DFT results

Q: What does rVV10 give for hexagonal TlGaSSe (P63mc, No. 186)?
A: The elastic constant C44 is 8.11 GPa and the Poisson's ratio (Hill average) is 0.297.